{"formula": "gaseous MoCp(CO)3", "case": "name: tricarbonyl(cyclopentadienyl)molybdenum", "xc": "ωB97M-V//ωB97X-D3(BJ)", "adiabatic ionization energy (AIE) [eV]": 7.14}
{"formula": "gaseous IrCl3", "case": "name: iridium trichloride", "xc": "ωB97M-V//ωB97X-D3(BJ)", "remark": "not checked against measurements; a ground state's spin is unsure", "adiabatic ionization energy (AIE) [eV]": 9.59, "adiabatic electron affinity [eV]": 3.55, "anion vertical detachment energy [eV]": 3.72}
{"formula": "gaseous LaI2", "case": "name: lanthanum diiodide", "xc": "PBE0-D3(BJ)//ωB97X-D3(BJ)", "remark": "not checked against measurements", "adiabatic ionization energy (AIE) [eV]": 5.91, "adiabatic electron affinity [eV]": 1.44}
{"formula": "gaseous Co(OMe)", "case": "name: methoxocobalt", "xc": "CCSD(T)//ωB97X-D3(BJ)", "remark": "not checked against measurements; a ground state's spin is unsure", "adiabatic ionization energy (AIE) [eV]": 7.58, "electron affinity at the fixed neutral geometry [eV]": 1.25, "adiabatic electron affinity [eV]": 1.30}
{"formula": "gaseous V(SH)2", "case": "name: bis(sulfanyl)vanadium", "xc": "ωB97M-V//ωB97X-D3(BJ)", "remark": "not checked against measurements", "adiabatic ionization energy (AIE) [eV]": 8.11, "electron affinity at the fixed neutral geometry [eV]": 1.51, "adiabatic electron affinity [eV]": 1.59, "anion vertical detachment energy [eV]": 1.66}
{"formula": "gaseous ZrCl(OEt)", "case": "name: chloro(ethoxo)zirconium", "xc": "r2SCAN-D4//ωB97X-D3(BJ)", "remark": "not checked against measurements; a ground state's spin is unsure", "adiabatic ionization energy (AIE) [eV]": 6.32, "electron affinity at the fixed neutral geometry [eV]": 0.75, "adiabatic electron affinity [eV]": 0.87}
{"formula": "gaseous SeMe(CF3)", "case": "name: methyl(trifluoromethyl)selenium", "xc": "ωB97M-V//ωB97X-D3(BJ)", "remark": "not checked against measurements", "adiabatic ionization energy (AIE) [eV]": 9.22, "adiabatic EA with the anion optimized to a complex of weakly interacting fragments [eV]": 0.20, "VDE of the anionic complex of weakly interacting fragments [eV]": 3.16}
{"formula": "gaseous AlH2(NHMe)", "case": "name: dihydrido(methylamido)aluminium", "xc": "B2GP-PLYP-D3(BJ)//ωB97X-D3(BJ)", "remark": "not checked against measurements", "adiabatic ionization energy (AIE) [eV]": 8.65}
{"formula": "gaseous NiI(NH2)", "case": "name: amidoiodonickel", "xc": "ωB97M-V//ωB97X-D3(BJ)", "remark": "not checked against measurements; a ground state's spin is unsure", "adiabatic ionisation potential (AIP) for forming the rearranged cation [eV]": 9.00}
{"formula": "gaseous BMe2(NEtMe)", "case": "name: (ethylmethylamino)dimethylborane", "xc": "r2SCAN-D4//ωB97X-D3(BJ)", "remark": "not checked against measurements", "adiabatic ionization energy (AIE) [eV]": 7.97}
{"formula": "gaseous WCl4(OH2)", "case": "name: aquatetrachlorotungsten", "xc": "ωB97M-V//ωB97X-D3(BJ)", "remark": "not checked against measurements", "adiabatic ionization energy (AIE) [eV]": 7.83}
{"formula": "gaseous Pt(O2CH)", "case": "name: (formato)platinum", "xc": "B2GP-PLYP-D3(BJ)//ωB97X-D3(BJ)", "remark": "not checked against measurements", "adiabatic ionization energy (AIE) [eV]": 8.53, "electron affinity at the fixed neutral geometry [eV]": 1.67, "EA (adiabatic, to the rearranged anion) [eV]": 2.44, "vertical detachment energy of the rearranged negative ion [eV]": 2.89}
{"formula": "gaseous TiHCl2", "case": "name: dichlorohydridotitanium", "xc": "ωB97M-V//ωB97X-D3(BJ)", "remark": "not checked against measurements; a ground state's spin is unsure", "adiabatic ionization energy (AIE) [eV]": 8.83}
{"formula": "gaseous i-C3F7", "case": "name: heptafluoroisopropyl radical", "xc": "r2SCAN-D4//ωB97X-D3(BJ)", "adiabatic ionization energy (AIE) [eV]": 10.02}
{"formula": "gaseous Bi(NMe2)", "case": "name: (dimethylamido)bismuth", "xc": "ωB97M-V//ωB97X-D3(BJ)", "remark": "not checked against measurements; a ground state's spin is unsure", "adiabatic ionization energy (AIE) [eV]": 6.89, "electron affinity at the fixed neutral geometry [eV]": 0.96, "adiabatic electron affinity [eV]": 1.12}
{"formula": "gaseous LaCl", "case": "name: lanthanum monochloride", "xc": "B2GP-PLYP-D3(BJ)//ωB97X-D3(BJ)", "remark": "not checked against measurements; a ground state's spin is unsure", "adiabatic ionization energy (AIE) [eV]": 5.70}
{"formula": "gaseous Fe(CO)3(NMe3)", "case": "name: tricarbonyl(trimethylamine)iron", "xc": "B2GP-PLYP-D3(BJ)//ωB97X-D3(BJ)", "remark": "not checked against measurements; spin-contaminated; a ground state's spin is unsure", "adiabatic ionization energy (AIE) [eV]": 6.11}
{"formula": "gaseous BF2(NH3)", "case": "name: amminedifluoroboron", "xc": "CCSD(T)//ωB97X-D3(BJ)", "remark": "not checked against measurements; a structure keeps a stray imaginary mode", "adiabatic ionization energy (AIE) [eV]": 5.32}
{"formula": "gaseous GaCl2(PMe3)", "case": "name: dichloro(trimethylphosphine)gallium", "xc": "ωB97M-V//ωB97X-D3(BJ)", "remark": "not checked against measurements", "adiabatic ionization energy (AIE) [eV]": 5.98}
{"formula": "gaseous C4H8N (SMILES [CH]1CCCN1)", "xc": "ωB97M-V//ωB97X-D3(BJ)", "remark": "not checked against measurements", "adiabatic ionization energy (AIE) [eV]": 5.24}
{"formula": "gaseous MoCl4I", "case": "name: tetrachloroiodomolybdenum", "xc": "PBE0-D3(BJ)//ωB97X-D3(BJ)", "remark": "not checked against measurements; a ground state's spin is unsure", "adiabatic ionization energy (AIE) [eV]": 8.91}
{"formula": "gaseous GeS2", "case": "name: germanium disulfide", "xc": "r2SCAN-D4//ωB97X-D3(BJ)", "remark": "not checked against measurements", "adiabatic ionization energy (AIE) [eV]": 9.85, "electron affinity at the fixed neutral geometry [eV]": 0.68, "adiabatic electron affinity [eV]": 2.07, "anion vertical detachment energy [eV]": 2.89}
{"formula": "gaseous Cl2O", "case": "name: dichlorine monoxide", "xc": "ωB97M-V//ωB97X-D3(BJ)", "adiabatic ionization energy (AIE) [eV]": 10.75}
{"formula": "gaseous Ta(NEt2)", "case": "name: (diethylamido)tantalum", "xc": "B2GP-PLYP-D3(BJ)//ωB97X-D3(BJ)", "remark": "not checked against measurements; spin-contaminated; a ground state's spin is unsure", "adiabatic ionisation potential (AIP) for forming the rearranged cation [eV]": 6.27}